| Compound | System | Method | Remark | Result |
|---|---|---|---|---|
| amorphous InGaZnO_x (In/Ga/Zn molar ratio 1/3/2) | In atom (bonded to 5 O; 2.67 Å from the defect) at interstitial H (charge +1; as a hydroxyl; nearest metals Zn at 2.5 Å, Zn at 2.5 Å, In at 2.6 Å, In at 2.7 Å and In at 2.8 Å) | LAK on r²SCAN geometries | such values missed their lab check, which had only other elements; a learned potential made the glass | ¹¹⁵In quadrupolar coupling constant C_Q -231 MHz |
| aqueous conversion of [Nb(C6H4O2)(C6H5O2)(OH)2(H2O)] (distorted octahedral, singlet, ligand bound by 3 phenolic O, protonated at phenolic O) to [NbO(C6H5O2)2(OH)(H2O)] (octahedral, singlet, ligand bound by 2 phenolic O and 1 phenolic OH, protonated at coordinated phenolic O and phenolic O) | balanced by liquid water; ligand, in any protonation state: catecholate | PBE0-D3(BJ)/SMD//B3LYP-D4 with no outer waters | not checked against measurements | standard free energy change ΔG° at 25 °C 13.4 kJ mol⁻¹ |
| Mg–Hf pair replacing two host Ga atoms at the 180° domain wall lying in the (21-30) plane of wurtzite (P6_3mc) GaN | stepped IDB* (a kink each 2½ cells), propagating through movement of those kinks, net defect charge 0, defect coordinates (0.333, 0.667, 0) and (-0.667, -0.333, 0) referred to the cell of the nonpolar parent phase, one defect in each 87 Å² of wall | HSE06 on r²SCAN+rVV10 geometries | not checked against measurements | overall migration barrier of the domain wall past the defect in the easier direction 1.260 eV; overall energy barrier for the domain wall to pass the defect, harder direction 1.349 eV; barrier to domain-wall motion in the defect-free reference, same wall area 1.137 eV |
| amorphous In-Ga-Zn oxide (In:Ga:Zn = 1:4:1) | Ga atom (bonded to 5 O; to 4 O without the defect; 2.34 Å from the defect) at interstitial H (charge +1; as a hydroxyl; nearest metals Ga at 2.3 Å, Ga at 2.4 Å, Ga at 2.7 Å, Ga at 3.0 Å and Ga at 3.0 Å) | r²SCAN | such values missed their lab check; a learned potential made the glass | gallium-71 quadrupolar coupling C_Q -32.5 MHz; quadrupolar asymmetry 0.50 |